| crystal | system | functional | remark | result |
|---|---|---|---|---|
| amorphous SiO2 surface with 1.4 free OH/nm² | etch step (*O)3Si(OH) + HF(g) + NH3(g) → (*O)2SiF(OH) + *OH + NH3(g) (HF breaking the Si-O back bond, with NH3 as the proton's relay), at the Si atom initially coordinated to four O atoms at 1.62, 1.64, 1.64 and 1.66 Å, breaking the 1.66 Å bond, 1.45 nm² supercell | transition-state theory on RPBE//r2SCAN+rVV10 | r2SCAN+rVV10 missed its lab check on barriers; a higher saddle may lie on the way; one patch of a glass that a learned potential made; one site of one small amorphous model; the barrier may be largely the molecule's release from another site; the saddle may be that of another motion; the surface is metastable, as it has a lower form | log base 10 of the per-second reaction rate constant of the adsorbed species at 25 °C -8.8; log base 10 of the per-second reaction rate constant of the adsorbed species at 250 °C 0.7; log base 10 of the per-second reaction rate constant of the adsorbed species at 600 °C 5.7 |
| β-Si3N4(0001) (NH2: 6.0/nm², NH: 6.0/nm²) | reaction N-Zr(NMe2)3* + NH3 + NH3 → N-Zr(NH2)(NMe2)2* + HNMe2 + NH3 (co-reactant's ligand exchange; following N-H* + Zr(NMe2)4 → N-Zr(NMe2)3* + HNMe2; the grafted Zr is bonded to one NH and one NH2 of the surface), simulation cell of area 1.50 nm² | transition-state theory on HSE06-D3(BJ)//r2SCAN+rVV10 with a ωB97M-V cluster correction | r2SCAN+rVV10 missed its lab check on barriers | base-10 log of the elementary-step rate constant, in s⁻¹, from the adsorbed initial state at 100 °C -2.0; base-10 log of the elementary-step rate constant, in s⁻¹, from the adsorbed initial state at 200 °C 0.8; base-10 log of the elementary-step rate constant, in s⁻¹, from the adsorbed initial state at 300 °C 2.6; base-10 log of the elementary-step rate constant, in s⁻¹, from the adsorbed initial state at 400 °C 3.9 |